First-principles data

Formula  Space group  Theory  Remark  Formation energy from the elements [eV atom⁻¹]
Sc4SnSe3  Cmmm  HSE06  -  -1.49
CuFSSr  P4/nmm  LDA  doubtful: it includes the strain energy of another functional's geometry  -2.29
Au3AgIn3Sn2  C2221  r2SCAN  -  -0.18
Nb11Cr  Cmmm  PET-OMat-S (machine-learned potential)  -  0.04